We ran HSE06+SOC on electron transport in BaAg₂SiTe₃S (Cm) and found that its Seebeck coefficient α for a doping density of 1e+18/cm³ at 900 K is -573 μV K⁻¹, its Seebeck coefficient α for a doping density of 1e+19/cm³ at 900 K is -377 μV K⁻¹, its Seebeck coefficient α for a doping density of 1e+20/cm³ at 900 K is -200 μV K⁻¹ and its Seebeck coefficient α for a doping density of 1e+21/cm³ at 900 K is -75 μV K⁻¹.
When Ba₅PtSe₄ (I4/mmm) (T/K = 300) is calculated with r2SCAN+rVV10, the κL along a in a single 100 nm grain is 3.6 W m-1 K-1, the κL ∥ b (within one 100 nm grain) is 3.6 W m-1 K-1 and the grain-interior phonon thermal conductivity parallel to c at 100 nm grain size is 1.5 W m-1 K-1.
We ran r2SCAN+U on strontium iron molybdenum oxide (Sr₂FeMoO₆) (I4/m) and found that its nearest-neighbour Mo–O distance is 1.90 Å, its nearest-neighbour Fe–O distance is 2.01 Å and its nearest-neighbour Sr–O distance is 2.60 Å.
We ran DFT (r2SCAN) on half-Heusler HfRhSb and found that its average phonon frequency of the Hf atoms is 129 cm⁻¹, its average phonon frequency of the Rh atoms is 173 cm⁻¹ and its average phonon frequency of the Sb atoms is 155 cm⁻¹.
We ran r2SCAN+rVV10 on Sr₂Ca₃Sb₄ (P2₁/c) (T/K = 300) and found that its 100 × F_cubic/F_harmonic at classical thermal displacements is 20, its four-phonon scattering as a percentage of all scattering of heat-carrying phonons is 15 and its wave-like tunneling share of κL in percent is 15.
When mobile holes (h⁺) in Cu₂ZnGeSe₂S₂ (Pmn2₁) is calculated with HSE06+SOC, the Seebeck coefficient α for a doping density of 1e+18/cm³ at 300 K is 452 μV K⁻¹, the Seebeck coefficient α for a doping density of 1e+19/cm³ at 300 K is 260 μV K⁻¹, the Seebeck coefficient α for a doping density of 1e+20/cm³ at 300 K is 105 μV K⁻¹ and the Seebeck coefficient α for a doping density of 1e+21/cm³ at 300 K is 51 μV K⁻¹.
We ran r2SCAN+SOC on BaCaGe (Pnma) (remark: The undoped crystal's own electrons and holes change the coefficient by 10 μV/K or more up to 10¹⁹ per cm³ at 600 K and up to 10²⁰ at 900 K, and the second set's often at heavier doping and lower temperature too. Those values, of which some even have their sign reversed, hang on the gap, and on giving electrons and holes the same relaxation time. r2SCAN usually makes a gap too narrow. HSE06 gives these bands a gap of 0.68 eV) and found that its ni at 300 K is 1.8e+15 cm⁻³, its ni at 600 K is 6e+17 cm⁻³ and its ni at 900 K is 6.8e+18 cm⁻³.
We ran DFT (r2SCAN) on ZnAu2O4 (I41/amd) and found that its wavenumber of the most intense infrared band is 575 cm⁻¹, its integrated molar absorption coefficient of the strongest IR band is 2221 km/mol, its total infrared absorption intensity is 3257 km/mol and its highest polar LO phonon frequency is 702 cm⁻¹.